Computed values

an O vacancy with added S near the interface of amorphous HfO2 on amorphous InGa3Zn2O8, 0.7 Å into the amorphous InGa3Zn2O8 from interface 1 / r²SCAN (remark: one site in one model; a nearby site is lower; a lower state of another sort isn't counted; a lower structure may be missing; includes a wider rearrangement of the stack; an unsure charge correction; not checked against measurements) / S binding energy with E$_{F}$ at the valence band edge of a-InGa$_{3}$Zn$_{2}$O$_{8}$ (free-atom reference, positive = bound): 9.49 eV / energy required to remove the S atom to a free atom, with the Fermi level at midgap of amorphous InGa$_{3}$Zn$_{2}$O$_{8}$: 6.07 eV